First-principles data

SevenNet-l3i5+D3(BJ) (machine-learned potential) gives a neutral missing oxygen atom (VO) (site 1 of 2) in LaSi2TaO8 [I-4m2] (36-atom simulation cell, with respect to the elemental phases) a defect formation energy of 5.32 eV.
DFT (PBE) gives the (010) surface of Al2PSb [Cm] (6.2 Å film) an ionization energy of 5.23 eV.
DFT (PBEsol) gives a neutral Au vacancy in Ni4AuCuSn2 [R-3m] (32-atom cell) a mean outward shift of the defect site's first shell of neighbours of -0.048 Å and a largest shift of a host atom of 0.081 Å.
GFN1-xTB (tight binding) gives ordered AgBr0.75Cl0.25 [Pm-3m] a volume of 24.4 Å³/atom.
When Sr (fcc, Fm-3m) is measured, the work function is 2.6 eV. DFT (PBEsol) predicts that hcp strontium(10-10) [P6_3/mmc] (slab thickness = 3.6 Å) has a work function of 2.65 eV.
PET-OMat-S (machine-learned potential) gives Ga3AsN2 [Cmc2_1] an energy of formation of -0.28 eV/atom.
PET-OMat-S (machine-learned potential) gives Co2PtPd intermetallic [Pmmm] a shear modulus (Hill average) of 88.77 GPa, a Young's modulus (Hill average) of 222.2 GPa, a Poisson's ratio (Hill average) of 0.252, a longitudinal speed of sound in a polycrystal of 4.532 km/s, a transverse speed of sound in a polycrystal of 2.611 km/s and an elastic Debye temperature of 363.7 K.
DFT (r2SCAN) gives a neutral missing lanthanum atom (VLa) in LaGaO3 (lanthanum gallate) [Imma] (cell size N_atoms = 30) a net spin moment of the cell of 3 μB and a largest spin moment on one atom of 0.608 μB.
DFT (PBE) gives a film, in (100) orientation, of niobium manganese germanide NbMnGe4 (film thickness ca. 8 Å, Miller indices {001} in the underlying tetragonal lattice, Si substitution at the outermost Ge positions) a work function of 4.54 eV.
Experiment gives SiO2 (phase not stated) a mean surface energy of 0.287 J/m² (surface free energy in vacuo). r2SCAN+D4 gives a (001)-oriented surface of stishovite (silicon dioxide) [P4_2/mnm] (slab thickness = 5.4 Å) (remark: doubtful: it includes the strain energy of another functional's geometry) a surface energy of 1.47 J/m2.
DFT-LDA predicts that GaAlP2 [P-4m2] has a mean electron mass of 0.33 m_e.
PET-OMat-S (machine-learned potential) gives MgZn2-type HfAl2(10-10) (slab thickness = 4.5 Å) a surface energy of 1.59 J/m2.
PBE+D3(BJ) predicts that LaOI (lanthanum oxyiodide) [P4/nmm] has an elastic constant C44 of 17.54 GPa and a Poisson's ratio (Hill average) of 0.207.
MACE-MPA-0+D3(BJ) (machine-learned potential) predicts that Al2In2GaP5 [Pm] has a shear modulus (Hill average) of 39.70 GPa, a Young's modulus (Hill average) of 103.7 GPa, a highest zone-centre vibration of the computed cell of 434.3 cm⁻¹ and an energy of mixing from In4GaP5 and Al4GaP5 in the R3m structure of 3.417 meV/atom.
PET-OMAD-S (machine-learned potential) gives NaTl-type LiZn(111) (slab thickness = 10.5 Å) a surface energy of 0.75 J/m2.
DFT (PBE) predicts that iron replacing nickel (FeNi) in NiCu intermetallic [P-6m2] (on 1 of 18 sublattice sites) (remark: doubtful) has a density of states within about 0.4 eV of the Fermi level of 0.935 states/eV per atom and a spin polarisation near the Fermi level of -26.40 %.
DFT (r2SCAN) gives Al2Cl5F [I4/mmm] (remark: doubtful) a hole mass (harmonic mean over directions) of 0.877 m_e.
PET-OMat-S (machine-learned potential) predicts that Cd3STe2 [Cm] has a volume of 32.7 Å³/atom.
DFT (PBEsol) predicts that K2SbNbO6 [Amm2] has a calculated widest gap near the Fermi level of 0.618 eV and a calculated gap between filled and empty levels of 0.618 eV.
DFT (r2SCAN) predicts that neutral interstitial lithium (Li_i) in MgH4O2Cl2 [C2/m] (36-atom simulation cell, with respect to the elemental phases) (remark: doubtful: it includes the strain energy of another functional's geometry) has a defect formation energy of 1.28 eV.
DFT (PBEsol) predicts that antimony replacing mercury (SbHg) in stannite Cu2HgSiTe4 [I-42m] (on 1 of 4 sublattice sites) (remark: doubtful) has a net spin moment of the cell of 0.382 μB and a largest spin moment on one atom of 0.086 μB.
PBE+D3(BJ) gives Nowotny–Juza lithium zinc phosphide(110) (slab thickness = 18.3 Å) (remark: doubtful: it includes the strain energy of another functional's geometry) a surface energy of 0.94 J/m2.
rev-vdW-DF2 predicts that germanium replacing gallium (GeGa) in GaAl2 intermetallic [P-3m1] (on 1 of 9 sublattice sites) (remark: doubtful: it includes the strain energy of another functional's geometry) has a substitution energy of 0.23 eV.
WC gives a neutral Cu interstitial in MgTe [F-43m] (32-atom cell, Mg-rich) (remark: doubtful: it includes the strain energy of another functional's geometry) a defect formation energy of 2.72 eV.
DFT-LDA predicts that Sc4O3Se2S [C2] (remark: doubtful: it includes the strain energy of another functional's geometry) has an energy of formation of -2.61 eV/atom.
PBE+D3 predicts that ZnSiPAs(11-20) [R3m] (slab thickness = 9.7 Å) has a work function of 4.90 eV.
optB88-vdW predicts that a sheet of InGaSeTe [R3m] (1 layer) (remark: doubtful) has an ionization energy of 5.11 eV.
DFT (PBE) predicts that ordered Cd0.5Zn0.5O(11-20) [P3m1] (slab thickness = 10.1 Å) has an ionization energy of 5.71 eV.
PBE+rVV10L predicts that a film, in (11-20) orientation, of SrMg2CO (approximately 8 Å thick, indexed in the ordered unit cell, with Pb on the outermost Sr sites) has a calculated smallest direct gap of 0.528 eV.
DFT (PBEsol) predicts that the (11-20) surface of ZnSiP2 [R3m] (3.8 Å film) has a surface energy of 0.58 J/m2.
PET-OMat-S+D3(BJ) (machine-learned potential) predicts that chlorine replacing sulfur (ClS) (site 3 of 3) in SnSSe [P3m1] (on 1 of 12 sublattice sites) has a substitution energy of -0.69 eV.
DFT (r2SCAN) predicts that In4As2PSb [P-42m] has an energy of formation of -0.32 eV/atom.